Simulation summary

amorphous Al2O3 with 7.2 OH/nm², reaction Mo(CO)6 → Mo(CO)5* + CO at a full inhibitor layer of 1-octanethiol (bound by OctSH + OH* → C8H17S* + H2O; 4.5 per nm²), 1.11 nm² periodic slab, gas held at 10 Pa | transition-state theory on r2SCAN+rVV10 (remark: not checked against measurements; from a constrained structure, not a true saddle; one patch of a glass that a learned potential made; the final products' energy is unknown; the slab has a lower form; with estimated vibrations) | log10 of the net rate per site in s⁻¹ at 150 °C, ignoring competing reactions -47.6 | log10 of the net rate per site in s⁻¹ at 250 °C, ignoring competing reactions -38.6 | log10 of the net rate per site in s⁻¹ at 350 °C, ignoring competing reactions -32.4
Mo, migration of the In_Mo–V_Mo pair, path: the lowest for long-range travel | PBEsol (remark: this method missed its lab check) | lowest eigenvalue of the saddle-point elastic dipole tensor relative to the orientation-averaged ground state (positive for lattice expansion) -3.6 eV | second-largest eigenvalue of the migration dipole tensor P_sad − ⟨P_gs⟩, ground state averaged over its orientations, positive sign for dilation 0.4 eV | highest principal value of the activation elastic dipole tensor (saddle point minus orientation-averaged ground state, positive for expansion) 4.0 eV
gaseous triisopropoxooxovanadium (VO(OiPr)3), O atom (bonded to V), one molecule in free space | r2SCAN ΔSCF on r2SCAN+rVV10 geometries (remark: its lab check passed, but lacked some of these elements) | O 1s ionization potential (IP, relative to vacuum, aligned to one experimental line) 536.43 eV | E_B(O 1s) − E_B(O 1s of O bonded to 2 H in gas-phase H2O) -3.47 eV | O 1s XPS shift due to initial-state effects, relative to O with 2 bonded H neighbors in H2O vapor -0.09 eV | final-state component ΔE_final of the O 1s shift from O bonded to 2 H in H2O gas -3.38 eV
the reaction Pt(Cp)* + H* → Pt* + CpH* on Si-terminated PtSi(011) (axes b < a < c) | harmonic transition-state theory on RPBE//rev-vdW-DF2 (remark: only an estimate, as no saddle converged) | log10 of the forward rate constant in site⁻¹ s⁻¹ at 200 °C and unit coverages -0.1 | log10 of the forward rate constant in site⁻¹ s⁻¹ at 300 °C and unit coverages 2.5 | log10 of the forward rate constant in site⁻¹ s⁻¹ at 400 °C and unit coverages 4.3 | base-10 logarithm of the per-site reverse rate constant in s⁻¹ at 300 °C and unit coverages 4.3
tetragonal (P42/nmc) Hf0.5Zr0.5O2 with N on 9.38% of the anion sites and compensating vacancies on 4.69% of the O sites, stress-free, one quasi-random Hf16Zr16O55N6 cell | PBEsol (remark: the same calculation in r2SCAN+rVV10 missed its lab check; a more distorted form of the stress-free polar phase is lower) | ΔE relative to the polar Pca2_1 phase -45.8 meV per formula unit
diamond cubic Si (Fd-3m), Bi on Si's site next to C on Si's site, charge 0, C3v symmetry, atom: the defect's C, with 3 Si and 1 Bi as neighbours | r2SCAN | largest wavenumber from the one-atom partial Hessian (rest of the lattice frozen) 633 cm-1 | Einstein-oscillator wavenumber ν̃_E for one atom vibrating along its second-stiffest axis in an otherwise rigid lattice 622 cm-1 | Einstein wavenumber along the softest principal axis (all other atoms fixed) 328 cm-1
Cl on O's site in amorphous In-Zn oxide (In:Zn = 1:2), at an O site originally bonded to Zn at 1.92 Å, Zn at 1.99 Å, Zn at 2.08 Å, In at 2.10 Å, Fermi level at the conduction band minimum, against ½Cl2 and ½O2 | HISS (remark: a learned potential made the glass; not checked against measurements; one site in one model; the ion has left its site, so it's more like an interstitial near a neutral vacancy) | formation energy in charge state -1 4.22 eV
α-quartz SiO2(0001) with 9.7 geminal silanols per nm², surface O atom (bonded to H and Si, and to Hf of the adsorbate; donating an H bond to O; 0.2 Å above the adsorbate-free surface's top heavy atom) beside intact adsorbed HfI4, coverage 0.70 per nm² | r2SCAN on r2SCAN+rVV10 geometries | O Bader charge (ground state) -1.51 e | QTAIM charge of O in the presence of the core hole, including the hole's charge -0.94 e